We ran WC on cubic Te (Pm-3m) ((001) in-plane biaxial strain of +1%) and found that its density of electronic states g(E) within roughly 0.2 eV on either side of the Fermi level is 0.553 states/eV per atom and its mean magnitude of the group velocity on the Fermi surface is 15.75 10⁵ m/s. We ran DFT-r2SCAN on hexagonal MnFeGa (P63/mmc) and found that its density of electronic states g(E) within roughly 0.2 eV on either side of the Fermi level is 0.386 states/eV per atom, its spin polarisation of the electronic states near the Fermi level is -2.04 % and its maximum local spin moment is 3.411 Bohr magnetons. We ran DFT (LDA) on Si5C3Ge2 (I-4m2) and found that its density of electronic states g(E) within roughly 0.2 eV on either side of the Fermi level is 0.182 states/eV per atom. When β-tin Si (I41/amd) is calculated with DFT (LDA), the density of electronic states g(E) within roughly 0.2 eV on either side of the Fermi level is 0.346 states/eV per atom and the mean magnitude of the group velocity on the Fermi surface is 12.76 10⁵ m/s. We ran DFT-PBE on ReSSe (P-6m2) (on the lattice of WSSe) and found that its density of electronic states g(E) within roughly 0.2 eV on either side of the Fermi level is 0.879 states/eV per atom, its spin polarisation of the electronic states near the Fermi level is 3.99 % and its maximum local spin moment is 0.110 Bohr magnetons. When tetragonal NbZrO4 (P-4m2) is calculated with DFT-PBE, the density of electronic states g(E) within roughly 0.2 eV on either side of the Fermi level is 0.644 states/eV per atom. When hexagonal Sc2SeTe2 (P-6m2) ((0001) in-plane biaxial strain of +1%) is calculated with DFT-PBE (remark: doubtful), the density of electronic states g(E) within roughly 0.2 eV on either side of the Fermi level is 0.058 states/eV per atom. We ran DFT-PBEsol on VAg3 (Pm-3m) (-1% uniaxial strain along [111]) and found that its density of electronic states g(E) within roughly 0.2 eV on either side of the Fermi level is 0.710 states/eV per atom, its mean magnitude of the group velocity on the Fermi surface is 3.329 10⁵ m/s, its spin polarisation of the electronic states near the Fermi level is 39.05 % and its maximum local spin moment is 2.979 Bohr magnetons. When HfZrSnS6 (P3m1) is calculated with SCAN, the density of electronic states g(E) within roughly 0.2 eV on either side of the Fermi level is 0.358 states/eV per atom. When hexagonal Ag2CuSn (P-6m2) (under 12 GPa pressure) is calculated with PBEsol+D3+SOC, the density of electronic states g(E) within roughly 0.2 eV on either side of the Fermi level is 0.309 states/eV per atom. When Ti4AlC2As (P-6m2) (+3% uniaxial strain along [1-100], other dimensions held) is calculated with DFT-PBEsol, the density of electronic states g(E) within roughly 0.2 eV on either side of the Fermi level is 0.519 states/eV per atom, the strain energy is 8.536 meV per atom and the uniaxial stress (tension positive) is 6.727 GPa. When orthorhombic MoWO5 (Amm2) is calculated with optB88-vdW, the density of electronic states g(E) within roughly 0.2 eV on either side of the Fermi level is 0.297 states/eV per atom.